Mg on Ga's site with added H near the interface of Si3N4 on the polar faces of GaN (3.2 Å into the GaN from interface 1, the Ga face, (0001), of GaN against Si3N4) was studied in r2SCAN (remark: one site in one model; its depth differs with its charge; this method missed its lab check), where its bond length N-H (q = 0) equals 1.024 Å, its harmonic-approximation N-H stretch wavenumber ν̃ at q = 0 equals 3376 cm-1, its anharmonic nitrogen-hydrogen stretching wavenumber, charge 0 equals 3217 cm-1, its harmonic N-D stretch wavenumber at charge state 0 equals 2467 cm-1 and its anharmonic N-D stretch wavenumber at charge state 0 equals 2382 cm-1.

a Ga vacancy with added 2 H near the interface of SiO2 on the polar faces of GaN (3.3 Å into the GaN from interface 1, the Ga face, (0001), of GaN against SiO2) was studied in r2SCAN (remark: one site in one model; this method missed its lab check), where its bond length N-H (q = -1) equals 1.024 Å, its harmonic-approximation N-H stretch wavenumber ν̃ at q = -1 equals 3368 cm-1, its anharmonic nitrogen-hydrogen stretching wavenumber, charge -1 equals 3196 cm-1, its harmonic N-D stretch wavenumber at charge state -1 equals 2461 cm-1 and its anharmonic N-D stretch wavenumber at charge state -1 equals 2369 cm-1.